Simulation summary

Within LDA on r2SCAN+rVV10 geometries, a polar o-phase (Pca21) ZrO2 (011) film with 8 layers of metal ions and vacuum on both sides (spontaneous polarization along c, positive termination takes up 1 NH2⁻ and negative termination 1 H⁺, both per 38 Å²) (remark: not checked against measurements; sensitive to the arrangement of H) is found to have a vacuum-level shift on going from the negatively to the positively polarised face of 0.65 eV. Within HSE06 on r2SCAN+rVV10 geometries, a polar o-phase (Pca21) HfO2 (001) film with 6 layers of metal ions and vacuum on both sides (polar axis [001], 1 HF added to each side of the 26 Å² surface cell, positive and negative refer to the as-cut polarization) (remark: not checked against measurements; the film left that phase as it relaxed, and what it became depends on the search; sensitive to the arrangement of H) is found to have a vacuum-level shift on going from the negatively to the positively polarised face of 1.11 eV. Within HSE06 on r2SCAN+rVV10 geometries, a free-standing (001) film of 4 cation layers cut from polar orthorhombic (Pca21) Hf0.5Zr0.5O2 (polar axis c, Hf and Zr in alternate planes, with 1 × (OH⁻ added on the positive face and H⁺ added on the negative face) per 26 Å² cell) (remark: not checked against measurements; sensitive to the arrangement of H) is found to have a vacuum-level shift on going from the negatively to the positively polarised face of 0.06 eV.